First-principles data

Formula  Space group  Case  Theory  Remark  Formation energy (E<sub>F</sub> = E<sub>g</sub>/2) [eV]
KAuSe  Cmcm  Vac<sub>Se</sub> defect, growth conditions giving the lowest defect formation energy  r2SCAN+rVV10 with HSE06 band edges  further charges may be stable  1.66
Na<sub>2</sub>LuMoO<sub>4</sub>(PO<sub>4</sub>)  Ibca  Vac<sub>O</sub> defect, Wyckoff site 16f, x = 0.24, y = 0.01, z = 0.57, optimal growth conditions for forming this defect  r2SCAN with HSE06 band edges  further charges may be stable  0.36
ordered Hg<sub>0.25</sub>Cd<sub>0.75</sub>Te  P-4m2  Vac<sub>Cd</sub> defect, defect at 2f (0.5, 0.5, 0.25), synthesis conditions under which it forms most readily  r2SCAN+rVV10 with HSE06 band edges  -  1.02
MoS<sub>2</sub>  P6<sub>3</sub>/mmc  Re<sub>Mo</sub> defect, growth conditions giving the lowest defect formation energy  r2SCAN+rVV10 with HSE06 band edges  further charges may be stable; The perfect crystal gains by a distortion that a defect or a carrier set off in another calculation, so it is probably unstable at 0 K, and these numbers are for the undistorted form  0.78